Calculated properties

r2SCAN+rVV10 gives a (01-12) slab of LiAsF6 (R-3, no. 148) an EA (semi-local DFT) of 4.22 eV and an IE (semilocal DFT) of 10.96 eV. r2SCAN+rVV10 predicts that a (100) slab of silver rhodium sulfide (AgRhS2) (P21/m, no. 11) has an EA (semi-local DFT) of 4.90 eV and an IE (semilocal DFT) of 5.79 eV. r2SCAN+rVV10 gives the (100) surface of Dy3SbO3 (C2/m) (remark: about 0.5 eV more on a face of like energy; 4f levels left out) an EA (semi-local DFT) of 2.16 eV and an IE (semilocal DFT) of 2.85 eV. r2SCAN+rVV10 predicts that the (110) surface of CuAlTe2 (I-42d) has an EA (semi-local DFT) of 3.30 eV and an IE (semilocal DFT) of 4.99 eV. r2SCAN+rVV10 predicts that a (211) slab of quadruple perovskite YCu3Cr4O12 (remark: from the mean of two faces 0.6 eV apart; a learned potential puts a cut that couldn't be used 0.15 J/m² lower) has an EA (semi-local DFT) of 5.41 eV and an IE (semilocal DFT) of 5.71 eV. r2SCAN meta-GGA gives a (10-11) slab of SrAs2O6 (P-31m, no. 162) (remark: about 0.6 eV less on a face of like energy) an EA (semi-local DFT) of 3.44 eV and an IE (semilocal DFT) of 7.96 eV. r2SCAN+rVV10 predicts that a (100) slab of ordered Mg0.25Hg0.75Se (P-43m, no. 215) has an EA (semi-local DFT) of 5.36 eV and an IE (semilocal DFT) of 5.65 eV. r2SCAN+rVV10 gives a (110) slab of BeAl2SiN4 (I-42m, no. 121) (remark: from the mean of two faces 1.2 eV apart) an EA (semi-local DFT) of 2.68 eV and an IE (semilocal DFT) of 6.68 eV. r2SCAN+rVV10 predicts that the (001) surface of AgHg2GaS4 (I-42m) has an EA (semi-local DFT) of 5.03 eV and an IE (semilocal DFT) of 5.56 eV. r2SCAN+rVV10 predicts that the (001) surface of AgHg2AlTe4 (I-42m) has an EA (semi-local DFT) of 4.51 eV and an IE (semilocal DFT) of 5.06 eV. r2SCAN+rVV10 gives the (110) surface of Tl2CdSnTe4 (I-42m) (remark: about 1.0 eV more on a face of like energy) an EA (semi-local DFT) of 3.83 eV and an IE (semilocal DFT) of 4.36 eV. r2SCAN+rVV10 gives the (10-11) surface of CaAl2Sb2O7 (R32) (remark: edges about 0.8 eV deeper on a face of like energy) an EA (semi-local DFT) of 2.22 eV and an IE (semilocal DFT) of 5.80 eV.